Simulation summary

| Crystal | Space group | Case | Functional | Remark | Result | measured |
|---|---|---|---|---|---|---|
| SnCuNiPd | Pmmm | +2.4% shear, axes [001] and [010] | PBEsol | - | mean density of states in a window of roughly ±0.2 eV centred on EF 0.434 states/eV per atom; average band velocity magnitude at EF 5.838 10⁵ m/s; elastic strain energy 1.398 meV atom⁻¹; shearing stress (τ) 1.430 GPa | - |
| SnHgGePAs | Pm | - | PBEsol | - | mean density of states in a window of roughly ±0.2 eV centred on EF 0.102 states/eV per atom; polycrystalline shear modulus in the Voigt-Reuss-Hill approximation 22.57 GPa; VRH-averaged elastic modulus E 58.46 GPa; Poisson's ratio (Voigt–Reuss–Hill average) 0.295; speed of sound (longitudinal, polycrystalline) 3.351 km s⁻¹; transverse sound velocity vt of the polycrystalline aggregate 1.806 km s⁻¹ | - |
| MnTeS2 | R-3m | - | r2SCAN | - | mean density of states in a window of roughly ±0.2 eV centred on EF 0.543 states/eV per atom; average band velocity magnitude at EF 4.948 10⁵ m/s; DOS spin polarization near EF 50.17 %; max. atomic spin moment ms 4.019 μB | - |
| Ru2USi2 | I4/mmm | - | PBEsol | not the ground state | mean density of states in a window of roughly ±0.2 eV centred on EF 1.139 states/eV per atom; DOS spin polarization near EF 50.97 %; max. atomic spin moment ms 1.541 μB | ordered moment 0.03 μB (for U, approximate saturation moment) |
| AlB2-type niobium diboride | - | - | HSE06 | - | mean density of states in a window of roughly ±0.2 eV centred on EF 0.269 states/eV per atom; average band velocity magnitude at EF 10.46 10⁵ m/s | - |
| Co3RuGeSi3 | R3 | biaxial ε∥ = -1%, (0001) plane | AM05 | - | mean density of states in a window of roughly ±0.2 eV centred on EF 0.771 states/eV per atom | - |
| ordered Ta0.5Nb0.5Pd2 | Cmmm | - | PBEsol | - | mean density of states in a window of roughly ±0.2 eV centred on EF 0.615 states/eV per atom | - |
| AlGa2P2As | I4/mmm | keeping the In2AlP2As lattice | N12-SX | - | mean density of states in a window of roughly ±0.2 eV centred on EF 0.438 states/eV per atom | - |
| In2Ge5 | R-3m | - | WC | doubtful | mean density of states in a window of roughly ±0.2 eV centred on EF 0.432 states/eV per atom | - |
| InNb2 | Cmcm | - | HSE06 | - | mean density of states in a window of roughly ±0.2 eV centred on EF 0.445 states/eV per atom | - |
| SnTiS4 | P2/m | - | optB88-vdW | - | mean density of states in a window of roughly ±0.2 eV centred on EF 0.205 states/eV per atom | - |
| VAs2 | I4/mmm | - | HSE06 | - | mean density of states in a window of roughly ±0.2 eV centred on EF 0.455 states/eV per atom; average band velocity magnitude at EF 6.764 10⁵ m/s; polycrystalline shear modulus in the Voigt-Reuss-Hill approximation 77.66 GPa; VRH-averaged elastic modulus E 197.1 GPa; C11 265.8 GPa; C12 71.11 GPa | - |
| CrV2Si6 | C222 | - | AM05 | - | mean density of states in a window of roughly ±0.2 eV centred on EF 0.575 states/eV per atom | - |
| Ta2SiSeTe | P3m1 | +2% [1-100] uniaxial strain, lateral dimensions fixed | LDA | - | mean density of states in a window of roughly ±0.2 eV centred on EF 0.286 states/eV per atom | - |
| ZnFe2W | P4/mmm | - | HSE12 | - | mean density of states in a window of roughly ±0.2 eV centred on EF 0.449 states/eV per atom; DOS spin polarization near EF -34.37 %; max. atomic spin moment ms 3.272 μB | - |
| Pt2PdSb2 | R-3m | -2% strain applied along the [11-20] axis | WC | - | mean density of states in a window of roughly ±0.2 eV centred on EF 0.376 states/eV per atom | - |
| Zn2Lu | P6/mmm | - | PBEsol | - | mean density of states in a window of roughly ±0.2 eV centred on EF 0.579 states/eV per atom; average band velocity magnitude at EF 6.004 10⁵ m/s | - |
| TaCu3 | Fm-3m | - | HSE06 | - | mean density of states in a window of roughly ±0.2 eV centred on EF 0.227 states/eV per atom; average band velocity magnitude at EF 6.253 10⁵ m/s | - |
| PdHf2P | Cmcm | - | HSE06 | - | mean density of states in a window of roughly ±0.2 eV centred on EF 0.491 states/eV per atom | - |
| SiSn | Pm-3m | - | PBEsol | - | mean density of states in a window of roughly ±0.2 eV centred on EF 0.534 states/eV per atom; average band velocity magnitude at EF 13.65 10⁵ m/s; structural energy difference relative to the P3m1 form 235.7 meV atom⁻¹ | - |
| Mo2Ti3C2N3 | R3m | - | AM05 | - | mean density of states in a window of roughly ±0.2 eV centred on EF 0.445 states/eV per atom | - |
| Al2NiCo3 | Cm | biaxial ε∥ = +1.6%, (100) plane | HSEsol | - | mean density of states in a window of roughly ±0.2 eV centred on EF 0.257 states/eV per atom; DOS spin polarization near EF -15.77 %; max. atomic spin moment ms 1.786 μB | - |
| epsilon-tantalum mononitride | P-62m | +3% [1-100] uniaxial strain, lateral dimensions fixed | HSE06 | doubtful: the average over energy may be far from the value at the Fermi level itself, and can even change the other way | mean density of states in a window of roughly ±0.2 eV centred on EF 0.068 states/eV per atom | - |
| elemental silver | Im-3m | pressurized to 10 GPa | r2SCAN-L | - | mean density of states in a window of roughly ±0.2 eV centred on EF 0.272 states/eV per atom; average band velocity magnitude at EF 14.06 10⁵ m/s | - |
| Mg2Al | Cmcm | - | PBEsol | doubtful | mean density of states in a window of roughly ±0.2 eV centred on EF 0.468 states/eV per atom | - |
| B19 RhMo | Pmma | biaxial ε∥ = -1%, (100) plane | SCAN | - | mean density of states in a window of roughly ±0.2 eV centred on EF 0.720 states/eV per atom; average band velocity magnitude at EF 5.535 10⁵ m/s | - |
| GaInSSe2 | P3m1 | - | r2SCAN+rVV10 | - | mean density of states in a window of roughly ±0.2 eV centred on EF 0.119 states/eV per atom | - |
| Fe2CaC2 | I4/mmm | pressurized to 2 GPa | r2SCAN | - | mean density of states in a window of roughly ±0.2 eV centred on EF 0.508 states/eV per atom | - |
| GaVO2 | R-3m | - | AM05 | - | mean density of states in a window of roughly ±0.2 eV centred on EF 0.663 states/eV per atom; average band velocity magnitude at EF 3.030 10⁵ m/s | - |
| palladium silicide | P63/mmc | pressurized to 10 GPa | vdW-DF | - | mean density of states in a window of roughly ±0.2 eV centred on EF 0.415 states/eV per atom | - |
| TiY4N5 | I4/m | - | PBEsol | - | mean density of states in a window of roughly ±0.2 eV centred on EF 0.179 states/eV per atom | - |
| tungsten dioxide | I41/amd | - | rev-vdW-DF2 | doubtful | mean density of states in a window of roughly ±0.2 eV centred on EF 0.288 states/eV per atom; structural energy difference relative to the R3m form 133.3 meV atom⁻¹ | - |